Calculated properties

Within DFT (r2SCAN), the Co-Cu-Al compound CoCuAl5 (Cm, monoclinic) ([010] axis strained by +2.4%, remaining dimensions unchanged) is found to have an average distance from each atom to its closest neighbor of 2.522 Å, a shortest Al–X distance (X in the first shell) of 2.477 Å and a maximum first-shell bond length around aluminum of 3.078 Å.

Sc3InAl4N8 (scandium indium aluminum nitride) (R-3m, rhombohedral) (in the unit cell of Sc3GaAl4N8) was studied in DFT-PBE, where its average distance from each atom to its closest neighbor equals 2.095 Å and its mean In-site bond distance (CN = 6) equals 2.238 Å.

Within DFT-PBEsol, the Fe-Co-Ni compound Fe4CoNi (Pm, monoclinic) (+6.75% [100]/[010] shear strain) is found to have an average distance from each atom to its closest neighbor of 2.382 Å, a shortest Ni–X distance (X in the first shell) of 2.403 Å and a maximum first-shell bond length around nickel of 2.904 Å.

Within DFT (r2SCAN), the Ag-Cu compound Ag2Cu3 (R-3m, rhombohedral) (+3.38% [1-100]/[0001] shear strain) is found to have an average distance from each atom to its closest neighbor of 2.566 Å, a shortest Ag–X distance (X in the first shell) of 2.695 Å and a maximum first-shell bond length around silver of 3.040 Å.

Within DFT-PBEsol, 33R-SiC (R3m) (+1.6% uniaxial strain along [0001], other dimensions held) is found to have an average distance from each atom to its closest neighbor of 1.891 Å, a shortest C–X distance (X in the first shell) of 1.890 Å and a maximum first-shell bond length around carbon of 1.917 Å.

Within DFT-PBE, CdInAlO4 (cadmium indium aluminum oxide) (Imma, orthorhombic) (+1.12% [001]/[100] shear strain) is found to have an average distance from each atom to its closest neighbor of 2.023 Å, a shortest In–X distance (X in the first shell) of 2.164 Å and a maximum first-shell bond length around indium of 2.212 Å.

HfW2TiO8 (hafnium tungsten titanium oxide) (Cmm2, orthorhombic) ((001)-plane biaxial strain: +1.5%, cell clamped out of plane) was studied in DFT-PBE, where its average distance from each atom to its closest neighbor equals 2.009 Å, its shortest Ti–X distance (X in the first shell) equals 2.028 Å and its maximum first-shell bond length around titanium equals 2.174 Å.

Hf2ZrGeO8 (P2/m) (-1.5% biaxial strain in the (001) plane, other dimensions held) was studied in DFT (r2SCAN), where its average distance from each atom to its closest neighbor equals 1.980 Å, its shortest Zr–X distance (X in the first shell) equals 2.063 Å and its maximum first-shell bond length around zirconium equals 2.092 Å.

SrCa2F6 (I4/mmm) (+3% uniaxial strain along [100], other dimensions held) was studied in DFT-PBEsol, where its average distance from each atom to its closest neighbor equals 2.394 Å, its shortest Ca–X distance (X in the first shell) equals 2.370 Å and its maximum first-shell bond length around calcium equals 2.421 Å.

ZrVSi2 (Pmn21) (+1.8% shear strain between [001] and [010]) was studied in DFT (LDA), where its average distance from each atom to its closest neighbor equals 2.476 Å, its shortest Zr–X distance (X in the first shell) equals 2.639 Å and its maximum first-shell bond length around zirconium equals 2.911 Å.

the Ta-W-Pt compound Ta3W2Pt5 (P4/mmm, tetragonal) ((001)-plane biaxial strain: -2.25%, cell clamped out of plane) was studied in DFT-PBEsol, where its average distance from each atom to its closest neighbor equals 2.697 Å, its shortest Pt–X distance (X in the first shell) equals 2.697 Å and its maximum first-shell bond length around platinum equals 2.817 Å.

Ga2GeSiO7 (Cm, monoclinic) (in the unit cell of In2GeSiO7) was studied in DFT-PBEsol, where its average distance from each atom to its closest neighbor equals 1.775 Å and its mean Ga-site bond distance (CN = 6) equals 2.144 Å.